Computed values

At the PET-OMAD-S (machine-learned potential) level, the (11-20) surface of CdGaSbTe (R3m) (8.8 Å film) shows a specific surface energy of 0.35 J m-2.